DFT results

Compound & Case & Theory & Zr–O distance to the leaving group [Å] \\
\hline
the second intermediate in the aqueous cleavage of the Zr-O bond of ZrF3-OSi(OH)3 (a cluster model of a silicate of Zr) by HF with H3O⁺ & 3 further explicit waters, etchant at 1 mol/L, its parts already together, a path on which the metal first binds the new group; at this point: with the bond whole and a new group other than water on the metal & B3LYP-D4/C-PCM & 2.002 \\